* Pd2Ag5Ga in Pbam: r2SCAN interband ε2 (3 eV) 7.4, interband ε2 (5 eV) 5.1
* TaCo2Pd in P4/mmm: r2SCAN interband ε2 (0.5 eV) 14, interband ε2 (0.75 eV) 18, interband ε2 (1 eV) 20, interband ε2 (1.25 eV) 27, interband ε2 (1.5 eV) 34, interband ε2 (2 eV) 55
* NbBeSi in Pnma: r2SCAN interband ε2 (0.5 eV) 49, interband ε2 (0.75 eV) 41, interband ε2 (1 eV) 45, interband ε2 (1.25 eV) 33, interband ε2 (1.5 eV) 26, interband ε2 (2 eV) 20
* orthorhombic Ag₃Al₅ in Amm2: r2SCAN interband ε2 (0.5 eV) 229, interband ε2 (0.75 eV) 92, interband ε2 (1 eV) 62, interband ε2 (1.25 eV) 47, interband ε2 (1.5 eV) 28, interband ε2 (2 eV) 21
* rock-salt titanium mononitride in Fm-3m: r2SCAN interband ε2 (0.5 eV) 27, interband ε2 (0.75 eV) 11, interband ε2 (1 eV) 5.2, interband ε2 (1.25 eV) 3.7, interband ε2 (1.5 eV) 1.8, interband ε2 (2 eV) 1.6
* La3Ag2Zn in P4/mmm: r2SCAN interband ε2 (3 eV) 7.2, interband ε2 (5 eV) 5.4
* tetragonal Sr₂Ir₄Ge₃Sb in P-4m2: r2SCAN interband ε2 (0.5 eV) 46, interband ε2 (0.75 eV) 41, interband ε2 (1 eV) 32, interband ε2 (1.25 eV) 24, interband ε2 (1.5 eV) 34, interband ε2 (2 eV) 16
* orthorhombic Rh₂SnSi in Pmmn: r2SCAN interband ε2 (3 eV) 11, interband ε2 (5 eV) 11
* CaIrZnIn in C2/m: r2SCAN interband ε2 (3 eV) 11, interband ε2 (5 eV) 4.9
* orthorhombic LaYPdPt in Amm2: r2SCAN interband ε2 (0.5 eV) 55, interband ε2 (0.75 eV) 42, interband ε2 (1 eV) 20, interband ε2 (1.25 eV) 13, interband ε2 (1.5 eV) 11, interband ε2 (2 eV) 15
* tetragonal Y₅Sb₄Se in I4/mmm: r2SCAN+rVV10 interband ε2 (0.5 eV) 2.1, interband ε2 (0.75 eV) 2.7, interband ε2 (1 eV) 4.2, interband ε2 (1.25 eV) 7.8, interband ε2 (1.5 eV) 7.9, interband ε2 (2 eV) 11
* Hf3Pd4In2 in P-3m1: r2SCAN interband ε2 (0.5 eV) 67, interband ε2 (0.75 eV) 63, interband ε2 (1 eV) 42, interband ε2 (1.25 eV) 40, interband ε2 (1.5 eV) 21, interband ε2 (2 eV) 14
* rhombohedral Hf₈Zr₃ in R-3m: r2SCAN interband ε2 (3 eV) 13, interband ε2 (5 eV) 9.6
* monoclinic PdCu₂Ga₂ in C2/m: r2SCAN interband ε2 (3 eV) 12, interband ε2 (5 eV) 8.3
* orthorhombic LaYC in Pmmn: r2SCAN+rVV10 interband ε2 (3 eV) 11, interband ε2 (5 eV) 5.2
* tetragonal Ba₂PdAg₃Sn₄ in P-4m2: r2SCAN interband ε2 (0.5 eV) 51, interband ε2 (0.75 eV) 33, interband ε2 (1 eV) 34, interband ε2 (1.25 eV) 18, interband ε2 (1.5 eV) 16, interband ε2 (2 eV) 8.0